When conduction-band electrons in SrPdF$_{6}$ (No. 148) is calculated with HSE06+SOC (remark: The electrons are so heavy that they may hop rather than move in bands, which the calculation assumes), the (PF/τ)_max (300 K) is 16 ×10¹⁰ W/(m K² s), the (PF/τ)_max (600 K) is 16 ×10¹⁰ W/(m K² s) and the (PF/τ)_max (900 K) is 13 ×10¹⁰ W/(m K² s).

We ran HSE06+SOC on holes in the valence band of Ba$_{2}$BiScO$_{5}$ (No. 36) (remark: The holes are so heavy that they may hop rather than move in bands, which the calculation assumes) and found that its (PF/τ)_max (300 K) is 11 ×10¹⁰ W/(m K² s), its (PF/τ)_max (600 K) is 17 ×10¹⁰ W/(m K² s) and its (PF/τ)_max (900 K) is 19 ×10¹⁰ W/(m K² s).

We ran HSE06+SOC on holes in the valence band of CsLaCdTe$_{3}$ (No. 63) and found that its maximum PF/τ at 300 K with a Seebeck coefficient of at least 100 μV/K in magnitude is 5.5 ×10¹⁰ W/(m K² s).

When conduction-band electrons in Mg$_{2}$SnSiN$_{4}$ (No. 121) is calculated with HSE06+SOC, the (PF/τ)_max (300 K) is 2.1 ×10¹⁰ W/(m K² s), the (PF/τ)_max (600 K) is 5.8 ×10¹⁰ W/(m K² s) and the (PF/τ)_max (900 K) is 10 ×10¹⁰ W/(m K² s).

We ran r2SCAN+SOC on conduction-band electrons in Cu$_{2}$HfTe$_{3}$ (No. 12) (remark: The undoped crystal's own electrons and holes change the coefficient by 10 μV/K or more up to 10¹⁹ per cm³ at 300 K, up to 10²⁰ at 600 K and up to 10²⁰ at 900 K, and the second set's often at heavier doping and lower temperature too. Those values, of which some even have their sign reversed, hang on the gap, and on giving electrons and holes the same relaxation time. r2SCAN usually makes a gap too narrow. HSE06 gives these bands a gap of 0.41 eV) and found that its (PF/τ)_max (300 K) is 8.8 ×10¹⁰ W/(m K² s), its (PF/τ)_max (600 K) is 19 ×10¹⁰ W/(m K² s) and its (PF/τ)_max (900 K) is 25 ×10¹⁰ W/(m K² s).

When electrons in Ba6BiP3 (P21/m) is calculated with HSE06+SOC, the maximum PF/τ at 300 K with a Seebeck coefficient of at least 100 μV/K in magnitude is 5.8 ×10¹⁰ W/(m K² s).

When conduction-band electrons in Rb$_{3}$ScCl$_{6}$ (No. 225) is calculated with HSE06+SOC, the (PF/τ)_max (300 K) is 20 ×10¹⁰ W/(m K² s), the (PF/τ)_max (600 K) is 22 ×10¹⁰ W/(m K² s) and the (PF/τ)_max (900 K) is 20 ×10¹⁰ W/(m K² s).

When holes in Ti2SnO6 (P-31m) is calculated with HSE06+SOC, the (PF/τ)_max (300 K) is 14 ×10¹⁰ W/(m K² s), the (PF/τ)_max (600 K) is 34 ×10¹⁰ W/(m K² s) and the (PF/τ)_max (900 K) is 49 ×10¹⁰ W/(m K² s).

When conduction-band electrons in ZnS$_{2}$ (No. 205) is calculated with r2SCAN+SOC, the (PF/τ)_max (300 K) is 25 ×10¹⁰ W/(m K² s), the (PF/τ)_max (600 K) is 61 ×10¹⁰ W/(m K² s) and the (PF/τ)_max (900 K) is 83 ×10¹⁰ W/(m K² s).

We ran HSE06+SOC on conduction-band electrons in KTl (No. 194) and found that its maximum PF/τ at 300 K with a Seebeck coefficient of at least 100 μV/K in magnitude is 5.3 ×10¹⁰ W/(m K² s).

When holes in the valence band of BaZnB$_{2}$O$_{5}$ (No. 5) is calculated with HSE06+SOC, the (PF/τ)_max (300 K) is 18 ×10¹⁰ W/(m K² s), the (PF/τ)_max (600 K) is 26 ×10¹⁰ W/(m K² s) and the (PF/τ)_max (900 K) is 26 ×10¹⁰ W/(m K² s).

We ran HSE06+SOC on conduction-band electrons in NaBaBO$_{3}$ (No. 12) and found that its (PF/τ)_max (300 K) is 3.4 ×10¹⁰ W/(m K² s), its (PF/τ)_max (600 K) is 9.2 ×10¹⁰ W/(m K² s) and its (PF/τ)_max (900 K) is 16 ×10¹⁰ W/(m K² s).

When holes in the valence band of chalcopyrite ZnSiP$_{2}$ is calculated with HSE06+SOC, the (PF/τ)_max (300 K) is 16 ×10¹⁰ W/(m K² s), the (PF/τ)_max (600 K) is 50 ×10¹⁰ W/(m K² s) and the (PF/τ)_max (900 K) is 87 ×10¹⁰ W/(m K² s).

We ran r2SCAN+SOC on conduction-band electrons in rock-salt LuBi (No. 225) (remark: The undoped crystal's own electrons and holes change the coefficient by 10 μV/K or more up to 10²¹ per cm³ at 300 K, up to 10²¹ at 600 K and up to 10²¹ at 900 K, and the second set's often at heavier doping and lower temperature too. Those values hang on the overlap, and on giving electrons and holes the same relaxation time. r2SCAN can close a real gap. HSE06 gives these bands no gap) and found that its (PF/τ)_max (300 K) is 1.2 ×10¹⁰ W/(m K² s), its (PF/τ)_max (600 K) is 4.7 ×10¹⁰ W/(m K² s) and its (PF/τ)_max (900 K) is 10 ×10¹⁰ W/(m K² s).

When conduction-band electrons in Zr$_{2}$O(AsO$_{4}$)$_{2}$ (No. 12) is calculated with HSE06+SOC, the (PF/τ)_max (300 K) is 17 ×10¹⁰ W/(m K² s), the (PF/τ)_max (600 K) is 27 ×10¹⁰ W/(m K² s) and the (PF/τ)_max (900 K) is 30 ×10¹⁰ W/(m K² s).

We ran r2SCAN+SOC on conduction-band electrons in SiO$_{2}$ (No. 20) and found that its (PF/τ)_max (300 K) is 3.1 ×10¹⁰ W/(m K² s), its (PF/τ)_max (600 K) is 8.7 ×10¹⁰ W/(m K² s) and its (PF/τ)_max (900 K) is 16 ×10¹⁰ W/(m K² s).

We ran HSE06+SOC on conduction-band electrons in Rb$_{3}$(B$_{12}$H$_{12}$)Br (No. 166) and found that its (PF/τ)_max (300 K) is 2.7 ×10¹⁰ W/(m K² s), its (PF/τ)_max (600 K) is 7.5 ×10¹⁰ W/(m K² s) and its (PF/τ)_max (900 K) is 14 ×10¹⁰ W/(m K² s).

We ran r2SCAN+SOC on holes in the valence band of CsAu$_{3}$Se$_{2}$ (No. 164) and found that its (PF/τ)_max (300 K) is 6.4 ×10¹⁰ W/(m K² s), its (PF/τ)_max (600 K) is 19 ×10¹⁰ W/(m K² s) and its (PF/τ)_max (900 K) is 32 ×10¹⁰ W/(m K² s).

We ran r2SCAN+SOC on holes in the valence band of Ag$_{2}$SnTe$_{3}$ (No. 36) (remark: The undoped crystal's own electrons and holes change the coefficient by 10 μV/K or more up to 10¹⁸ per cm³ at 300 K, up to 10¹⁹ at 600 K and up to 10²⁰ at 900 K, and the second set's often at heavier doping and lower temperature too. Those values, of which some even have their sign reversed, hang on the gap, and on giving electrons and holes the same relaxation time. r2SCAN usually makes a gap too narrow. HSE06 gives these bands a gap of 0.38 eV) and found that its maximum PF/τ at 300 K with a Seebeck coefficient of at least 100 μV/K in magnitude is 4.2 ×10¹⁰ W/(m K² s).

We ran r2SCAN+SOC on conduction-band electrons in Ga$_{2}$GeS (No. 122) and found that its (PF/τ)_max (300 K) is 10 ×10¹⁰ W/(m K² s), its (PF/τ)_max (600 K) is 37 ×10¹⁰ W/(m K² s) and its (PF/τ)_max (900 K) is 73 ×10¹⁰ W/(m K² s).

We ran r2SCAN+SOC on holes in YSbSe3 (P21/m) (remark: The undoped crystal's own electrons and holes change the coefficient by 10 μV/K or more up to 10¹⁸ per cm³ at 900 K, and the second set's often at heavier doping and lower temperature too. Those values hang on the gap, and on giving electrons and holes the same relaxation time. r2SCAN usually makes a gap too narrow. HSE06 gives these bands a gap of 1.27 eV) and found that its (PF/τ)_max (300 K) is 4.3 ×10¹⁰ W/(m K² s), its (PF/τ)_max (600 K) is 11 ×10¹⁰ W/(m K² s) and its (PF/τ)_max (900 K) is 17 ×10¹⁰ W/(m K² s).

We ran HSE06+SOC on conduction-band electrons in BaLaAuSeS$_{2}$ (No. 63) and found that its (PF/τ)_max (300 K) is 6.2 ×10¹⁰ W/(m K² s), its (PF/τ)_max (600 K) is 20 ×10¹⁰ W/(m K² s) and its (PF/τ)_max (900 K) is 34 ×10¹⁰ W/(m K² s).

When conduction-band electrons in Ba$_{3}$Bi$_{2}$O$_{6}$ (No. 139) is calculated with r2SCAN+SOC (remark: The undoped crystal's own electrons and holes change the coefficient by 10 μV/K or more up to 10¹⁸ per cm³ at 600 K and up to 10¹⁹ at 900 K, and the second set's often at heavier doping and lower temperature too. Those values, of which some even have their sign reversed, hang on the gap, and on giving electrons and holes the same relaxation time. r2SCAN usually makes a gap too narrow. HSE06 gives these bands a gap of 1.01 eV), the (PF/τ)_max (300 K) is 19 ×10¹⁰ W/(m K² s), the (PF/τ)_max (600 K) is 29 ×10¹⁰ W/(m K² s) and the (PF/τ)_max (900 K) is 35 ×10¹⁰ W/(m K² s).

When holes in TaNb3V4O20 (Pm) is calculated with r2SCAN+SOC, the (PF/τ)_max (300 K) is 12 ×10¹⁰ W/(m K² s), the (PF/τ)_max (600 K) is 19 ×10¹⁰ W/(m K² s) and the (PF/τ)_max (900 K) is 23 ×10¹⁰ W/(m K² s).